Calculated properties

With PET-OMat-S (machine-learned potential), we obtain for the iridium gallium oxide IrGa$_{2}$O$_{6}$ in Pnnm an average volume per atom of 11.2 Å3/atom.
Calculations on Cd$_{5}$Zn$_{2}$S$_{6}$Se in R3m with PBEsol yield a m$_{e}$* of 0.12 m_e.
With HISS, we obtain for the rhenium ruthenium antimonide ReRu$_{2}$Sb in I4/mmm a N(E) within ~0.2 eV of E$_{F}$ of 0.599 states/eV per atom and an average Fermi velocity of 4.178 10⁵ m/s.
Calculations on intermetallic TiNb$_{5}$NiPt in Pmm2 ((100)-plane biaxial strain: -1.5%) with r2SCAN yield a maximum first-shell bond length around platinum of 2.883 Å and a lattice strain Δd/d$_{0}$ of the (100) planes of 0.927 %.
With GFN1-xTB (tight binding), we obtain for SiBi$_{4}$Te$_{7}$ in P$\bar{3}$m1 (at p = 8 GPa) an average volume per atom of 25.7 Å3/atom.
Calculations on hexagonal ZnTe in P6$_{3}$mc (under uniaxial strain of +1% in the [11$\bar{2}$0] direction) with PBEsol yield a directionally averaged hole effective mass (harmonic mean) of 0.237 m_e, a strain energy per atom of 0.456 meV per atom and an applied uniaxial stress (σ > 0 for tension) of 0.644 GPa. In experiments on unstrained ZnTe (F-43m), the hole mass is 0.6 m_e (300 K).
Calculations on intermetallic WTa$_{2}$Al$_{8}$ in C2/m with HSE06 yield a calculated E$_{g}$ of 0.00 eV.
Calculations on In$_{5}$AsAlP$_{7}$ in R3m with GFN1-xTB (tight binding) yield an average volume per atom of 24.7 Å3/atom.